Calculated properties

* Ta-site Ag in amorphous Ta36Si14N50, mean value over the sites sampled: r2SCAN (remark: a learned potential made the glass) Bader charge of Ag 0.38 e, Bader volume of Ag 14.7 Å³, magnetic moment of Ag 0.0 μB, distance from Ag to its nearest atom 2.28 Å
* gallium monoarsenide (GaAs), defect pair of a vacancy on the As sublattice and a vacancy on the Ga sublattice, charge +1, spin 1/2, about Cs symmetry, nucleus: As with 3 Ga at 2.45 Å, with the most spin: PBEsol on HSE06 geometries (remark: sensitive to the k-mesh; the isotropic part lacks core polarization; in a test radical the isotropic part was over 25% off the all-electron value) isotropic ⁷⁵As hyperfine coupling a 267 MHz, axial ⁷⁵As hyperfine coupling b (A∥ = a + 2b) 98.1 MHz
* charge-compensated Gd/Ce co-doped polar orthorhombic Hf0.5Zr0.5O2 (Pca2_1) with Gd on 6.25% and Ce on 3.12% of cation sites and vacancies on 1.56% of O sites, zero stress, single Zr15Hf14Gd2CeO63 SQS, single domain, axis 1 ∥ long axis, axis 3 ∥ P (fluorite reference): r2SCAN+rVV10 (remark: not checked against measurements) elastic constant C44 84 GPa, elastic constant C55 80 GPa, elastic constant C66 112 GPa
* the gas-phase ion-pair formation e⁻ + P(iPr)Cl2 → PCl2⁻ + iPr⁺ + e⁻: B2GP-PLYP-D3(BJ)//ωB97X-D3(BJ) (remark: not checked against measurements) thermochemical threshold energy at 0 K 8.56 eV
* an α-In2Se3-type monolayer of Ga2S3, at -2% biaxial strain, relaxed from a polar start, fourfold metal below and sixfold above: PBEsol (remark: not checked against measurements) lattice constant 3.515 Å, thickness between its outer atomic planes 5.99 Å, height of the middle anion above the metals' mean 0.327 Å, out-of-plane 2D polarization (positive upward) -13.47 pC/m, electrostatic potential step (vacuum above minus below) -1.521 V, mean in-plane 2D stress (positive if tensile) -3.22 N/m
* gaseous OsOCl3⁻, singlet, anion of: trichlorooxoosmium: PBE0-D3(BJ)//ωB97X-D3(BJ) electronic energy of the triplet relative to the singlet 0.29 eV
* aqueous cleavage of the Si-O bond of SiF3-OSi(CH3)3 (a cluster model of a silylated oxide or low-k film) by water, associative mechanism, in pure water, 3 extra water molecules treated explicitly: r2SCAN-D4/SMD//B3LYP-D4 (remark: this method missed its lab check) Gibbs energy of the reactant complex relative to the separated reactants (25 °C) 21.7 kJ/mol, Gibbs energy of the first transition state relative to the separated reactants (2 Si-O bonds form, 25 °C) 67.0 kJ/mol, Gibbs energy of the first intermediate relative to the separated reactants (adduct, 25 °C) 28.3 kJ/mol, Gibbs energy of the second transition state relative to the separated reactants (Si-O breaks and H transfer, 25 °C) 38.4 kJ/mol, Gibbs energy of the second intermediate relative to the separated reactants (adduct, 25 °C) 18.1 kJ/mol, Gibbs energy of the third transition state relative to the separated reactants (H transfer, 25 °C) 20.9 kJ/mol
* Zn in place of one Si atom 1.4 Å below the Si-terminated NiSi2(111) surface: r2SCAN+rVV10 on rescaled rev-vdW-DF2 geometries (remark: the same calculation in rev-vdW-DF2 missed its lab check on pure metals) substitution energy (Zn taken from solid Zn, Si returned to solid Si) 0.13 eV, segregation energy (from the like site 4.6 Å deep, negative if this site is favored) 0.54 eV
* the reactant complex of the gas-phase abstraction Pt(CH3)2(cod) + CH3 → Pt(cyclo[CH2CH2CHCHCH2CHCHCH])(CH3)2 + CH4, doublet; cod: 1,5-cyclooctadiene: r2SCAN-D4//ωB97X-D3(BJ) (remark: not checked against measurements) enthalpy at 298 K relative to the separated reactants -29.0 kJ/mol
* reaction of adsorbed AlF with adsorbed H to form adsorbed Al and adsorbed HF on Mo(111): rev-vdW-DF2 Al-F distance in the transition state (breaking bond) 2.04 Å, F-H distance in the transition state (forming bond) 1.06 Å, magnitude of the transition state's imaginary frequency (rigid slab) 193 cm-1, net Bader charge on the adsorbate in the transition state 0.34 e, zero-point correction to the forward barrier -0.03 eV
* aqueous reaction H3PO4 + Si(OH)3(OSiF(OSi(OH)3)2) → SiF(OSi(OH)3)2(OP(O)(OH)2) + Si(OH)4, 1 M undissociated species in pure water, implicit solvent only: ωB97M-V/SMD//B3LYP-D4 (remark: checked against only a few measurements) Gibbs energy of reaction at 25 °C 3.3 kJ/mol, electronic energy of reaction 8.2 kJ/mol
* gaseous AlH(OEt)⁻, singlet, anion of: ethoxohydridoaluminium: ωB97X-D3(BJ) zero-point energy 2.036 eV
* a-In-Ga-O (cation ratio In:Ga = 1:5), H atom (of a hydroxyl; nearest O at 0.992 and 1.61 Å; its O has Ga at 1.97 Å (which has 6 O), In at 2.21 Å (5 O), In at 2.63 Å (5 O)) at interstitial H (charge -1; as a hydroxyl; nearest metals Ga at 2.4 Å, Ga at 2.4 Å, In at 2.5 Å, In at 2.6 Å and Ga at 3.0 Å): r2SCAN (remark: such values missed their lab check, which had only other elements; a learned potential made the glass; metals trap two of the electrons, and in HSE06 such forms are almost never as stable as charge +1) quadrupole coupling C_Q of ²H 0.204 MHz, field-gradient asymmetry η 0.09
* hydroxylated monoclinic HfO2(-111), with 2.3 terminal OH and 2.3 bridging OH per nm², I atom (bonded to Hf) of intact adsorbed HfI4, coverage 0.76 per nm²: HSE06 ΔSCF on r2SCAN+rVV10 geometries (remark: not checked against measurements; at best metastable, as a reacted form is lower; a bond of the surface opens) core-level I 3d5/2 binding-energy shift (relative to I bonded to Hf in gaseous HfI4) -1.51 eV
* quartz (silicon(IV) oxide) (P3_221), F on the O site, overall spin moment 0 μB when the defect charge is +1, 1 μB when it is 0: DD-r2SCAN (remark: one charge is never the lowest (negative U); such values missed their lab check) vertical photoionization energy (electron release from charge 0) 6.84 eV, vertical emission energy if radiative (hole capture at charge 0) 3.74 eV
* EtCpH on Rh(111), EtCpH: 1-ethylcyclopentadiene: rev-vdW-DF2 (remark: this method missed its lab check on binding energies) harmonic free energy of adsorption at 10 Pa (200 °C) -1.02 eV, harmonic free energy of adsorption at 10 Pa (300 °C) -0.72 eV, harmonic free energy of adsorption at 10 Pa (400 °C) -0.43 eV
* dissociative electron attachment to gas-phase TaF2Cl2 yielding TaFCl2⁻ + F: ωB97M-V//ωB97X-D3(BJ) (remark: not checked against measurements) thermochemical threshold energy at 0 K 4.64 eV
* solid Al(C8H19N2)Cl2 (C8H19N2 has SMILES CN(C)CC[N-]C(C)(C)C), molecular crystal, space group P21, 2 formula units per primitive cell: rev-vdW-DF2 density 1.299 g/cm³, lattice constant along the unique axis 9.136 Å
* amorphous mixed oxide of indium, gallium and zinc in the atomic proportions 2:1:2, Ga atom (bonded to 4 O; 3.50 Å from the defect) at an O vacancy holding one H (charge -1; as H on metal; the missing O was bonded to 2 In, 1 Ga and 1 Zn; nearest metals Zn at 1.9 Å, In at 2.0 Å, In at 2.5 Å, Ga at 2.6 Å and Zn at 3.2 Å): HSE06 on r2SCAN geometries (remark: such values missed their lab check; a learned potential made the glass; metals trap two of the electrons, and in HSE06 such forms are almost never as stable as charge +1) quadrupole coupling C_Q of ⁷¹Ga 9.6 MHz
* amorphous mixed oxide of indium, gallium and zinc in the atomic proportions 5:1:3, O atom (bonded to 3 In at 2.03 to 2.11 Å), pristine structure from quench run 4: HSE06 on r2SCAN geometries (remark: such values missed their lab check; a learned potential made the glass) quadrupole coupling C_Q of ¹⁷O 6.12 MHz
* model 4 of a 4H-SiC slab with SiO2-covered polar surfaces, O atom (bonded to 2 Si at 1.64 to 1.65 Å with an angle of 130°; 2.8 Å from the defect's centre; 0.8 Å into the amorphous SiO2 from the interface at the Si face (0001) of 4H-SiC) at a C dangling bond (backed by three C, a C on a Si site of the top layer) with added OH (charge 0; 0.2 Å into the amorphous SiO2 from the interface at the Si face (0001) of 4H-SiC) in a stack: HSE06 (remark: one small model of the interface) intrinsic-atomic-orbital (IAO) charge of O (ground state) -0.91 e
* aqueous cleavage of the As-O bond of As(OH)2-OAs(OH)2 (a cluster model of the native oxide of a III-V compound of As) by water, associative mechanism, in pure water, 3 extra water molecules treated explicitly: PBE0-D3(BJ)/SMD//B3LYP-D4 (remark: this method missed its lab check; in ωB97M-V/SMD it lies below a neighboring minimum, so is no barrier from that side) Gibbs energy of the first transition state relative to the separated reactants (As-O forms, 25 °C) 76.4 kJ/mol
* elemental silicon (Si), substitutional Ag atom, charge -1, spin 1, about C3v symmetry, nucleus: Si with 3 Si at 2.32 Å and 1 Ag at 2.41 Å, 2.41 Å from the atom with the most spin: HSE06 (remark: the ground state is unsure; rough, as it's sensitive to the k-mesh; the isotropic part lacks core polarization) principal ²⁹Si hyperfine value (smallest in size) 14.4 MHz, principal ²⁹Si hyperfine value (middle in size) 14.4 MHz, principal ²⁹Si hyperfine value (largest in size) 15.6 MHz
* bare Ru(0001) versus methylated amorphous SiO2 (a model of SiOCH), with 2.8 Si-CH3 and 1.4 OH per nm², initial uptake of tricarbonyl(trimethylenemethane)ruthenium after the inhibitor iodoethane (100 Pa; a full layer wherever it stays), precursor at 10 Pa: transition-state theory on rev-vdW-DF2//r2SCAN+rVV10 (no better than guessing on published processes) (remark: this method missed its lab check on sticking probabilities; first steps on ideal surfaces, not a film's selectivity; one patch of a glass that a learned potential made; the slab may have a lower form; this approach missed its lab check on selectivity; uptake on Ru(0001) is rough; uptake on SiOCH may be too low) log10 of the uptake rate on Ru(0001) over that on SiOCH (150 °C) -2.3